triclinic In$_2$AlGa$_2$As$_5$ (indium aluminum gallium arsenide) [P1] / PBE (remark: doubtful: it includes the strain energy of another functional's geometry) / mixing energy relative to In$_2$Ga$_3$As$_5$ and In$_2$Al$_3$As$_5$ in the C2 structure 0.930 meV/atom
monoclinic In$_2$Al$_2$GaAs$_5$ (indium aluminum gallium arsenide) [C2] / PBE+D3(BJ) (remark: doubtful: it includes the strain energy of another functional's geometry) / mixing energy relative to In$_2$Ga$_3$As$_5$ and In$_2$Al$_3$As$_5$ in the C2 structure 0.802 meV/atom